First-principles data

## orthorhombic In2 O5 Sn1 [Cmcm]
HSE06 hybrid DFT results
remark: doubtful
hole effective mass (harmonic mean over directions): 1.061 m₀

## trigonal B2 H2 O3 Sn1 [P31m]
HSE06 hybrid DFT results
remark: doubtful: it includes the strain energy of another functional's geometry
ΔHf: -1.44 eV per atom

## orthorhombic I5 Li2 Rb3 [Immm]
mBEEF results
theoretical band-gap energy: 4.47 eV

## orthorhombic C1 Hf1 N1 Zr1 [Pmm2]
PET-OMat-S (machine-learned potential) results
compression modulus: 229 GPa

## orthorhombic Cs1 H1 Sn1 [Ama2]
r2SCAN meta-GGA results
theoretical band-gap energy: 0.84 eV

## tetragonal As1 P1 Rh2 Zr2 [P-4m2]
SevenNet-0 (machine-learned potential) results
compression modulus: 145 GPa

## AuVO3 [Cm]
DFT (PBEsol) results
mean atomic volume: 15.8 Å³/atom

## orthorhombic Au1 Pt1 Si4 Sr2 Zn2 [C222]
r2SCAN meta-GGA results
average DOS within approximately ±0.4 eV of the Fermi level: 0.263 states/eV per atom
largest normal-mode wavenumber at the simulation cell's Brillouin-zone center: 378.9 1/cm
E_mix (ref. SrAuZnSi₂ and SrPtZnSi₂, both I-4m2): -5.465 meV per atom